Calculated properties

At the DFT-HSE06 level, monoclinic W2O5 (C2/c) (biaxially strained by -2% in the (001) plane) shows a V/N of 11.4 Å3/atom.